{"formula": "KY2CuBr8", "sg": "P-1", "xc": "r²SCAN+rVV10", "electrons per atom (filled shells, K 3p)": 6.0, "band centre from the valence band top (filled shells, K 3p) [eV]": -13.15, "electrons per atom (filled shells, Y 4d)": 1.6, "electrons per atom (filled shells, Cu 3d)": 9.8, "band centre from the valence band top (filled shells, Cu 3d) [eV]": -0.49, "electrons per atom (filled shells, Br 4p)": 5.4}
{"formula": "C10H7NS", "sg": "P-1", "xc": "r²SCAN+rVV10", "electrons per atom (filled shells, S 3p)": 3.8, "band centre from the valence band top (filled shells, S 3p) [eV]": -3.43}
{"formula": "Ba2ScPt4Ga3", "sg": "P-4m2", "xc": "r²SCAN", "electrons per atom (filled shells, Ga 4s)": 1.4, "band centre from the Fermi level (filled shells, Ga 4s) [eV]": -6.58, "electrons per atom (filled shells, Ga 4p)": 2.4, "band centre from the Fermi level (filled shells, Ga 4p) [eV]": -3.15}
{"formula": "La6Co3Ag", "sg": "P2_1/m", "xc": "r²SCAN", "electrons per atom (filled shells, Ag 4d)": 9.8, "band centre from the Fermi level (filled shells, Ag 4d) [eV]": -5.18}
{"formula": "La6Sn2ON", "sg": "Fm-3m", "xc": "r²SCAN+rVV10", "electrons per atom (filled shells, La 5d)": 2.0, "band centre from the Fermi level (filled shells, La 5d) [eV]": -2.07, "electrons per atom (filled shells, La 4f)": 0.2, "band centre from the Fermi level (filled shells, La 4f) [eV]": -2.05, "electrons per atom (filled shells, Sn 5s)": 1.4, "band centre from the Fermi level (filled shells, Sn 5s) [eV]": -7.32}
{"formula": "Cu2Mn(PO4)2", "sg": "P1", "xc": "r²SCAN+U", "electrons per atom (filled shells, O 2p)": 5.1, "band centre from the valence band top (filled shells, O 2p) [eV]": -4.14}
{"formula": "spinel ZnIn2O4", "xc": "r²SCAN", "electrons per atom (filled shells, Zn 3d)": 9.9, "band centre from the valence band top (filled shells, Zn 3d) [eV]": -4.01, "electrons per atom (filled shells, In 5s)": 0.5, "band centre from the valence band top (filled shells, In 5s) [eV]": -4.35, "electrons per atom (filled shells, In 5p)": 0.7, "band centre from the valence band top (filled shells, In 5p) [eV]": -2.80}
{"formula": "Y2Ni2Ga", "sg": "Immm", "xc": "r²SCAN", "electrons per atom (filled shells, Ga 4p)": 2.6, "band centre from the Fermi level (filled shells, Ga 4p) [eV]": -2.53}
{"formula": "Zr3Co8Al", "sg": "P3m1", "xc": "r²SCAN", "electrons per atom (filled shells, Zr 4d)": 3.2, "band centre from the Fermi level (filled shells, Zr 4d) [eV]": -2.62, "electrons per atom (filled shells, Co 3d)": 7.8, "band centre from the Fermi level (filled shells, Co 3d) [eV]": -2.61, "electrons per atom (filled shells, Al 3p)": 2.6, "band centre from the Fermi level (filled shells, Al 3p) [eV]": -3.49}
{"formula": "C10H14MnN4O8", "sg": "P-1", "xc": "r²SCAN+rVV10", "electrons per atom (filled shells, Mn 3d)": 5.2, "band centre from the valence band top (filled shells, Mn 3d) [eV]": -1.94, "electrons per atom (filled shells, C 2p)": 2.3, "band centre from the valence band top (filled shells, C 2p) [eV]": -6.78, "electrons per atom (filled shells, O 2p)": 4.9, "band centre from the valence band top (filled shells, O 2p) [eV]": -5.29}
{"formula": "CoNiAs", "sg": "Pnma", "xc": "r²SCAN", "electrons per atom (filled shells, As 4p)": 3.8, "band centre from the Fermi level (filled shells, As 4p) [eV]": -5.26}
{"formula": "Na3Pb2PaTe6", "sg": "C2/m", "xc": "r²SCAN+rVV10", "electrons per atom (filled shells, Pb 6s)": 2.0, "band centre from the valence band top (filled shells, Pb 6s) [eV]": -7.08, "electrons per atom (filled shells, Pb 6p)": 1.8, "electrons per atom (filled shells, Pa 6d)": 2.8, "electrons per atom (filled shells, Pa 5f)": 1.7, "band centre from the valence band top (filled shells, Pa 5f) [eV]": -0.89}
{"formula": "Ti2Pd6Pt", "sg": "C2/m", "xc": "r²SCAN", "electrons per atom (filled shells, Ti 3d)": 2.6, "band centre from the Fermi level (filled shells, Ti 3d) [eV]": -2.50, "electrons per atom (filled shells, Pd 4d)": 9.3, "band centre from the Fermi level (filled shells, Pd 4d) [eV]": -3.13, "electrons per atom (filled shells, Pt 5d)": 9.0, "band centre from the Fermi level (filled shells, Pt 5d) [eV]": -3.59}
{"formula": "CsFeIrO6", "sg": "P312", "xc": "r²SCAN+U", "electrons per atom (filled shells, O 2p)": 4.8, "band centre from the Fermi level (filled shells, O 2p) [eV]": -3.11}
{"formula": "Fe2V2O7", "sg": "C2/m", "xc": "r²SCAN+U", "electrons per atom (filled shells, Fe 3d)": 6.1, "band centre from the valence band top (filled shells, Fe 3d) [eV]": -3.66, "electrons per atom (filled shells, V 3d)": 2.9, "band centre from the valence band top (filled shells, V 3d) [eV]": -5.31, "electrons per atom (filled shells, O 2p)": 4.9, "band centre from the valence band top (filled shells, O 2p) [eV]": -4.43}
{"formula": "Cu5Au4", "sg": "P-1", "xc": "r²SCAN", "electrons per atom (filled shells, Cu 3d)": 9.8, "band centre from the Fermi level (filled shells, Cu 3d) [eV]": -2.57, "electrons per atom (filled shells, Au 5d)": 9.7, "band centre from the Fermi level (filled shells, Au 5d) [eV]": -4.85}